reaction Ir(C2H4)2(acac)* → Ir(CH3C(O)CC(CH3)O)(C2H4)2* + H* on Ir(211) precovered with 2.2 B per nm², 1.82 nm² cell, acac: acetylacetonate / rev-vdW-DF2 / r(C···H) of the scissile bond in the transition structure: 1.51 Å / rigid-slab imaginary frequency at the first-order saddle point, given as a positive number: 892 cm⁻¹ / net Bader charge on the adsorbate in the activated complex: -0.62 e / ZPVE correction to the forward barrier height: -0.23 eV
bond cleavage in SiI3N(CH3)2* to yield N(CH3)2* and SiI3* on the Si-terminated HfSi(210) slab (bulk cell with b < c < a) / RPBE//rev-vdW-DF2 (remark: not checked against measurements; an adsorbate has partly split) / ΔE_rxn (species adsorbed separately): -0.59 eV
SiMe4 adsorbed on hydroxylated monoclinic HfO2(001), with 7.6 bridging OH per nm², coverage 0.95 per nm², intact / rev-vdW-DF2//r²SCAN+rVV10 (remark: not checked against measurements) / ΔE_ads (negative means binding): -0.43 eV
Ca- and Nb-codoped o-HfO2 (Pca2₁), Ca at 3.12% and Nb at 6.25% of the cation sublattice, zero stress, one Hf29Nb2CaO64 SQS supercell, coherent switching path through the t-phase / r²SCAN (remark: not checked against measurements) / barrier height for polarization switching: 68.4 meV per formula unit / energy difference between the reversed and initial states at fixed dopant positions: -4.1 meV per formula unit / P_s = ΔP/2 along the c axis: 52.1 μC/cm2
α-quartz SiO2 (space group P3221), S on O's site next to interstitial Na, charge 0, spin 1/2, about C1 symmetry, nucleus: O with 2 Si at 1.59 to 1.70 Å and 1 Na at 2.17 Å, 1.7 Å from the atom with the most spin / HSE / isotropic hyperfine interaction with the oxygen-17 nucleus: -29.6 MHz / anisotropic part b of the ¹⁷O hyperfine interaction (A∥ = a_iso + 2b): -2.21 MHz / ¹⁷O quadrupolar coupling constant C_Q: -5.76 MHz / EFG asymmetry parameter η: 0.16 / Voronoi spin population of the atom: 0.018 electrons / local s-channel spin population (PAW-sphere projection): 0.003 electrons
reaction Pt(CH3)2(CO)2* → Pt(CH2)(CH3)(CO)2* + H* on Si-terminated PtSi(011) (axes b < a < c) precovered with 3.8 CH3 per nm², 1.58 nm² surface supercell / harmonic transition-state theory on RPBE//rev-vdW-DF2 (remark: may be too fast, as any rise to the separated fragments isn't counted; the reactant is unbound in this method, so this means little) / 200 °C forward rate constant, log10(k/s⁻¹): -1.1 / 300 °C forward rate constant, log10(k/s⁻¹): 1.3 / 400 °C forward rate constant, log10(k/s⁻¹): 3.0
the aqueous cleavage of the Si-O bond of Si(OCH3)2(CH=CH2)-OCH3 by acid hydrolysis with H3O⁺, 3 further explicit waters, etchant at 1 mol/L, an alternative to the lowest path found, associative path / DLPNO-CCSD(T)/CBS//B3LYP-D4 plus ωB97M-V/SMD solvation (remark: this method missed its lab check; probably too high, as the hydronium must stay beside the bond) / largest free energy barrier at 25 °C measured from the reactants or any preceding minimum: 80.9 kJ mol⁻¹
B4C (space group Cm), interstitial Au / DD-RSH-CAM (remark: this charge state isn't settled) / closest gold–boron distance, charge state +1: 2.00 Å / closest gold–boron distance, charge state -3: 1.92 Å
Si(OSiH3)2(OH)–OH + H2O (aqueous Si–O cleavage, SiO2 cluster model), extra explicit H2O: 3, medium: pure water, mechanism: associative / r²SCAN-D4/SMD//B3LYP-D4 (remark: this method missed its lab check) / G(reactant complex) − G(separated reactants) at 25 °C: 6.0 kJ mol⁻¹ / first transition-state free energy referenced to the reactants at infinite separation (silicon–oxygen bond formation, 25 °C): 52.1 kJ mol⁻¹ / relative free energy ΔG of the adduct IM1 at 25 °C (separated reactants taken as zero): 44.1 kJ mol⁻¹ / G_rel of intermediate 2 (adduct, 25 °C, reference: reactants at infinite separation): 77.5 kJ mol⁻¹ / G_rel of the 3rd intermediate (adduct, T = 25 °C, zero at isolated reactants): 46.3 kJ mol⁻¹ / Gibbs free energy change from the separated reactants to the product complex at 25 °C: 5.2 kJ mol⁻¹
P63mc phase of InN incorporating 2.0×10²¹ S atoms per cm³ in place of 6.25% of its N atoms, periodic neutral impurities, r2SCAN lattice of the undoped host, spin-orbit coupling neglected / LAK on r²SCAN geometries (remark: not checked against measurements) / v_doped/v_undoped (band velocity at the Fermi surface, supercell folding corrected): 0.99 / fraction of spectral weight remaining in the unfolded band at the Fermi surface (FS): 92 % / relative S weight in the band's Fermi-surface states: 1.7 % / percentage contribution of the replaced atom to the undoped band at the Fermi level: 3.7 %
reaction H2* → 2 H* on Al-terminated RuAl(100) precovered with 20.5 H per nm², 1.07 nm² surface supercell / rev-vdW-DF2 (remark: not checked against measurements) / ΔE_rxn (species adsorbed separately): 0.20 eV
unfunctionalized GaN(10-10), ordered monolayer of the carboxylic acid C12H22O2 (R-COOH → RCOO* + H*, R = undec-10-enyl, H* on a surface anion), grafting density 4.06 molecules/nm², 2 per simulation cell / BEEF-vdW on rev-vdW-DF2 geometries (remark: not checked against measurements) / energy change per molecule on reaction of the gas with the uncoated surface (negative if energy is released): -3.55 eV
SiH2I2 adsorbed on a bare MgO(100) slab, molecular adsorption, coverage 0.71 nm⁻² / r²SCAN+rVV10 / closest bonding distance of adsorbate I to surface Mg: 3.05 Å / closest bonding distance of adsorbate Si to surface O: 1.69 Å / maximum change in I–Si bond length upon adsorption: 0.204 Å / maximum change in Si–H bond length upon adsorption: 0.028 Å
oxygen interstitial (O_i) in amorphous In-Ga oxide with In:Ga = 1:5, Fermi energy at E_C, chemical potential set by ½O2 / DD-PBE0 (remark: a learned potential made the glass; not checked against measurements, and a related check on crystals missed) / σ(E_f) over sites, q = -2: 0.37 eV
Al substituting for Ni at the coincidence interface of Si-terminated NiSi2(111) with O-terminated α-quartz SiO2(0001), 1 solute per 0.88 nm², 7:4 surface unit cell match, twist angle 19.1°, SiO2 strain 2.4% and 2.4% / RPBE (remark: not checked against measurements; an idealized interface, with no sites tried inside the SiO2; the partner has distorted) / E_seg at the most stable segregation site, relative to a substitutional site in bulk NiSi2 (negative if bound): -1.22 eV
magnesium- and silicon-codoped wurtzite AlN, with 16.7% and 16.7% of cation sites occupied, respectively, (0001) film, +1% biaxial strain, Al32Mg8Si8N48 SQS cell, homogeneous polarization switching via the h-BN-like structure / HSE06 on r²SCAN+rVV10 geometries (remark: not checked against measurements) / barrier height for polarization switching: 364.0 meV per formula unit
a-InGaZnO (In:Ga:Zn = 4:1:1), O atom (bonded to 4 In; 3.63 Å from the defect) at interstitial H (charge +1; as a hydroxyl; nearest metals In at 2.7 Å, Zn at 2.7 Å, Zn at 2.8 Å, In at 2.8 Å and In at 2.9 Å) / LAK on r²SCAN geometries (remark: such values missed their lab check; a learned potential made the glass) / ¹⁷O quadrupole coupling C_Q (eQV_zz/h): 1.46 MHz
aluminium arsenide (AlAs), C(As)–H(i), charge -2, C2v symmetry, local vibrational mode: the 2nd highest of 14 / RPBE at r²SCAN's lattice / harmonic mode frequency ω (64-site supercell, Brillouin zone sampled at one point): 1142 cm⁻¹
an extra Zn atom in hydrogenated amorphous silicon, with 10% H, charge 0, mean over cells / r²SCAN (remark: a learned potential made the glass) / total magnetisation at the starting point of the migration path: 0.0 μB / minimum Zn–neighbour separation at the beginning of the migration path: 2.26 Å / lattice strain energy of the amorphous network before the migration jump: 1.17 eV
interstitial H in amorphous In-Ga-Zn-O with an In:Ga:Zn atomic ratio of 2:2:1, sample #4 (168 atoms), Fermi level at the CBM, relative to ½H2 / DD-PBE0 (remark: a learned potential made the glass; not checked against measurements) / formation energy of the most favorable site in the +1 charge state: -0.46 eV / ΔE_f(q = -1) at the lowest-energy site, with q = -1 limited to the hydride: -0.03 eV
a-InGaZnO (In:Ga:Zn = 2:1:1), In atom (bonded to 6 O; 3.91 Å from the defect) at interstitial H (charge +1; as a hydroxyl; nearest metals Zn at 2.5 Å, In at 2.6 Å, Zn at 2.7 Å, Ga at 2.9 Å and Zn at 2.9 Å) / r²SCAN (remark: such values missed their lab check, which had only other elements; a learned potential made the glass; includes a lasting rearrangement of the glass) / quadrupole coupling constant C_Q of ¹¹⁵In: -305 MHz / EFG asymmetry parameter η: 0.52
the aqueous cleavage of the Si-N bond of Si(NH2)2(OH)-NHSiH3 (a cluster model of silicon nitride) by HF with acetic acid, 3 further explicit waters, etchant at 1 mol/L, its parts already together, associative path / PBE0-D3(BJ)/SMD//B3LYP-D4 (remark: this method missed its lab check; the change with temperature is unreliable; probably overstates the barrier, as another protonated group would leave first; ωB97M-V's Si-N barriers are far below those from measured etch rates) / log10 of the pseudo-first-order Eyring rate constant per bond in s⁻¹ at 80 °C and 1 mol/L preassociated etchant: 9.0
Mo(PF3)6 on I/Mo(110) at an I precoverage of 3.4 atoms/nm², 1.75 nm² surface supercell / rev-vdW-DF2 (remark: this method missed its lab check on clean surfaces; a ligand is bound by another atom than usual) / binding energy to the surface (negative if bound): -0.76 eV
bixbyite diindium trioxide, Hg(In), charge 0, spin 1/2, on the In site with 6 O at a mean 2.19 Å, about C2 symmetry, nucleus: In with 6 O at 2.11 to 2.22 Å, 4.17 Å from the atom with the most spin, mean of 2 alike / r²SCAN on HSE06 geometries (remark: the isotropic part lacks core polarization) / ¹¹⁵In isotropic hyperfine constant: -25.1 MHz / anisotropic ¹¹⁵In hyperfine interaction constant b (A∥ = a + 2b): -0.49 MHz